Simulation summary

Mn2Fe2Co3 in I4/mmm, (101) surface, 8.2 Å film | PET-OMat-S (machine-learned potential) | surface energy 2.57 J/m^2
Sc2InS in R3m, (11-20) surface, 7.0 Å film | MACE-MPA-0 (machine-learned potential) | surface energy 0.93 J/m^2
NbRbCs<sub>2</sub>OF<sub>5</sub> in I4mm, No. 107, (100)-oriented surface, d<sub>slab</sub> = 6.6 Å | HSE (remark: doubtful: it includes the strain energy of another functional's geometry) | surface energy 0.23 J/m^2
Pb<sub>2</sub>K<sub>2</sub>Ge<sub>2</sub>O<sub>7</sub> in P-3, No. 147, (10-10)-oriented surface, d<sub>slab</sub> = 10.0 Å | HISS (remark: doubtful: it includes the strain energy of another functional's geometry) | surface energy 0.68 J/m^2
Au<sub>6</sub>BaGe in R-3m, No. 166, (10-10)-oriented surface, d<sub>slab</sub> = 9.8 Å | WC (remark: doubtful: it includes the strain energy of another functional's geometry) | surface energy 0.73 J/m^2
MnMoNbTa in F-43m, No. 216, (110)-oriented surface, d<sub>slab</sub> = 4.4 Å | SevenNet-0 (machine-learned potential) | surface energy 2.43 J/m^2
GaZn<sub>4</sub>Au in P4/mmm, No. 123, (110)-oriented surface, d<sub>slab</sub> = 7.3 Å | HSE (remark: doubtful: it includes the strain energy of another functional's geometry) | surface energy 0.43 J/m^2
PtY<sub>2</sub>Si in P2<sub>1</sub>/m, No. 11, (001)-oriented surface, d<sub>slab</sub> = 14.6 Å | r²SCAN | surface energy 1.31 J/m^2
ordered Sn<sub>0.5</sub>Ge<sub>0.5</sub>Te in Fdd2, No. 43, (100)-oriented surface, d<sub>slab</sub> = 6.5 Å | LDA (remark: doubtful: it includes the strain energy of another functional's geometry) | surface energy 0.53 J/m^2
CaHgSn in P63mc, (10-10) surface, 8.3 Å film | r2SCAN+SOC (remark: doubtful: it includes the strain energy of another functional's geometry) | surface energy 0.99 J/m^2
IrSbAs in P21/c, (100) surface, 11.6 Å film | GGA-PBEsol | surface energy 1.29 J/m^2
AlGa<sub>2</sub>Sb<sub>3</sub> in P6<sub>3</sub>mc, No. 186, (10-10)-oriented surface, d<sub>slab</sub> = 11.2 Å | PET-MAD-S 1.6 (machine-learned potential) | surface energy 0.52 J/m^2
Cu<sub>2</sub>Sr<sub>3</sub>O<sub>5</sub> in Immm, No. 71, (010)-oriented surface, d<sub>slab</sub> = 5.9 Å | MACE-MPA-0 (machine-learned potential) | surface energy 0.98 J/m^2
CuPdMg<sub>3</sub> in Cmcm, No. 63, (100)-oriented surface, d<sub>slab</sub> = 8.9 Å | MS-PBEl (remark: doubtful: it includes the strain energy of another functional's geometry) | surface energy 1.03 J/m^2
ZnCaP in C2/m, No. 12, (100)-oriented surface, d<sub>slab</sub> = 9.6 Å | HSE (remark: doubtful: it includes the strain energy of another functional's geometry) | surface energy 1.07 J/m^2
CdAg<sub>2</sub>SiS<sub>3</sub>Se in Cm, No. 8, (010)-oriented surface, d<sub>slab</sub> = 7.8 Å | HSE | surface energy 0.34 J/m^2
Zn<sub>3</sub>SSe<sub>2</sub> in Cc, No. 9, (010)-oriented surface, d<sub>slab</sub> = 11.8 Å | PET-OMat-S (machine-learned potential) | surface energy 0.35 J/m^2
ordered Hf<sub>1.5</sub>Zr<sub>0.5</sub>BiAs in P3m1, No. 156, (11-20)-oriented surface, d<sub>slab</sub> = 5.9 Å | HSE (remark: doubtful: it includes the strain energy of another functional's geometry) | surface energy 1.36 J/m^2
MoW<sub>2</sub> in I4/mmm, No. 139, (110)-oriented surface, d<sub>slab</sub> = 11.1 Å | GGA-PBEsol | surface energy 3.47 J/m^2
α-molybdenum diboride in P6/mmm, No. 191, (11-20)-oriented surface, d<sub>slab</sub> = 7.5 Å | r²SCAN | surface energy 2.29 J/m^2
CuCa<sub>2</sub>F<sub>8</sub> in C2/m, No. 12, (100)-oriented surface, d<sub>slab</sub> = 8.9 Å | GGA-PBEsol | surface energy 0.48 J/m^2
LaK<sub>2</sub>O<sub>6</sub>At in Fm-3m, No. 225, (110)-oriented surface, d<sub>slab</sub> = 6.1 Å | HSE | surface energy 0.90 J/m^2
SnPbSe<sub>2</sub> in R-3m, No. 166, (11-20)-oriented surface, d<sub>slab</sub> = 6.4 Å | PET-OMat-S (machine-learned potential) | surface energy 0.45 J/m^2
Al<sub>5</sub>Zn<sub>2</sub>Ba in Immm, No. 71, (100)-oriented surface, d<sub>slab</sub> = 10.6 Å | HSE (remark: doubtful: it includes the strain energy of another functional's geometry) | surface energy 0.67 J/m^2